Simulation summary

Crystal, Functional, log10 of the free hole concentration p in cm⁻³, Dopant supersaturation [eV]
4H polytype of SiC containing 10^17.55 Al dopant atoms/cm³ after growth at 1400 °C with anion share 0.8, r2SCAN, 17.13, -1.30